First-principles data

| Crystal | Space group | Case | Functional | Remark | Result | experiment |
|---|---|---|---|---|---|---|
| GaAlO₃ | R3c | (112̄0) surface, thickness t = 9.9 Å | DFT (LDA) | - | conduction band minimum below the vacuum level 5.35 eV | - |
| NbW₃Se₂S₂Te₄ | Pm | I incorporated on the Te sublattice (site 2 of 4), x_I = 25% | optB88-vdW | - | DOS near EF (about ±0.4 eV) 0.474 states/eV per atom | - |
| K₄HgP₂ | R3̄m | neutral missing Hg atom, cell size N_atoms = 28 | DFT-PBE | doubtful | highest spin moment of any atom 0.590 Bohr magnetons | - |
| Al₂PAs | R3m | neutral missing P atom, biaxially strained by +1.2% in the (0001) plane ({111} in cubic notation), cell of 28 atoms | r2SCAN+rVV10 | - | total spin moment ms of the cell 1 Bohr magnetons; highest spin moment of any atom 0.061 Bohr magnetons | - |
| MgO | Fm3̄m | neutral missing Mg atom, 54-site supercell, μ_O at the O-rich limit | r2SCAN+rVV10 | - | energy of formation 3.24 eV | - |
| Ge7Si | R3 | neutral Si vacancy, 32-atom cell | DFT-PBEsol | doubtful | DOS near EF (about ±0.4 eV) 0.215 states/eV per atom | - |
| ZrSiTe | P4/nmm | (100) surface, 3.7 Å film | DFT-PBEsol | - | work function φ 4.51 eV | - |
| fcc Li | - | (110) surface, thickness t = 7.6 Å | DFT (LDA) | - | specific surface energy 0.58 J/m² | - |
| Ga₃PAs₂ | Pmn2₁ | (100) surface, thickness t = 4.0 Å | PET-MAD-S 1.6+D3(BJ) (machine-learned potential) | - | specific surface energy 0.73 J/m² | - |
| Tl4Al4P4SbAs3 | P3m1 | - | DFT-PBEsol | - | heat of formation -0.05 eV atom⁻¹ | - |
| alpha-Zr | - | (112̄0) surface, thickness t = 11.1 Å | PET-OMAD-S (machine-learned potential) | - | specific surface energy 1.79 J/m² | Zr (α (hcp), P63/mmc): mean surface energy 1.9 J/m² |
| CdI2-type CoO₂ | - | atomically thin sheet, N = 2 layers | optB88-vdW | - | work function φ 8.09 eV | - |
| CaZn₂Ge₂ | P4/nmm | (100) surface, thickness t = 6.3 Å | PBE+D3(BJ) | - | DOS near EF (about ±0.2 eV) 0.418 states/eV per atom | - |
| PdAu₃ | I4/mmm | (100) surface, thickness t = 8.1 Å | DFT-PBEsol | - | mean nearest-neighbour distance 2.796 Å; slab thickness d between the centres of the outermost atoms 6.070 Å; shortest nearest-neighbor distance 2.766 Å | - |
| CaMn₂Te₃ | P3̄m1 | - | DFT-PBE | not the ground state | DOS near EF (about ±0.4 eV) 0.254 states/eV per atom; spin polarisation near the Fermi level 7.74 %; highest spin moment of any atom 4.743 Bohr magnetons | - |
| ZrSi₂ | Fddd | (001) surface, thickness t = 11.2 Å | DFT-PBEsol | - | mean nearest-neighbour distance 2.568 Å; slab thickness d between the centres of the outermost atoms 8.929 Å; shortest nearest-neighbor distance 2.487 Å | - |
| SiO₂ | I4₁/amd | (100) surface, thickness t = 7.0 Å | HSE06@PBE | - | calculated band gap Eg 6.35 eV | bulk SiO2 (amorphous, fused silica): band gap 9.0 eV (298 K) |
| Cs₂Na₂SiO₄ | P1̄ | - | MACE-MPA-0 (machine-learned potential) | - | heat of formation -2.11 eV atom⁻¹ | - |
| Sn₂SiGe₇ | Cm | - | DFT (LDA) | - | DOS near EF (about ±0.4 eV) 0.055 states/eV per atom | - |
| alpha-LiSiNO | - | neutral O self-interstitial, 32-atom supercell, elemental reference states | PW91 | doubtful: it includes the strain energy of another functional's geometry | energy of formation 1.35 eV | - |
| Zr₂TiC₃ | Immm | (001) surface, thickness t = 14.6 Å | DFT-PBEsol | - | calculated band gap Eg 0.00 eV | - |
| Ti₂CSn MAX phase | - | neutral missing Sn atom, 32-atom supercell, elemental reference states | r2SCAN+rVV10 | doubtful: it includes the strain energy of another functional's geometry | energy of formation 2.06 eV | - |
| hcp Ni | - | (101̄0) surface, thickness t = 10.6 Å | vdW-DF-cx | - | net magnetic moment μ 0.66 μB/atom | - |
| ScNbB₂ | Pmn2₁ | (100) surface, thickness t = 6.3 Å | PET-MAD-S 1.6 (machine-learned potential) | - | specific surface energy 2.92 J/m² | - |